Calculated properties

H2CdSnO4 [Pm] (on the lattice of H2CdGeO4) was studied in GGA-PBEsol, where its directionally averaged hole effective mass (harmonic mean) equals 1.728 m_e.

Sn2HfSiO8 [#47] was studied in r²SCAN, where its directionally averaged hole effective mass (harmonic mean) equals 2.049 m_e.

GeSi5N8 [I-4] (+2% biaxial strain in the (110) plane) was studied in GFN1-xTB (tight binding) (remark: doubtful), where its directionally averaged hole effective mass (harmonic mean) equals 2.877 m_e.

AlSc2YN4 [#1] (P1 order with 58% unlike pairs) was studied in GGA-PBE, where its directionally averaged hole effective mass (harmonic mean) equals 0.591 m_e.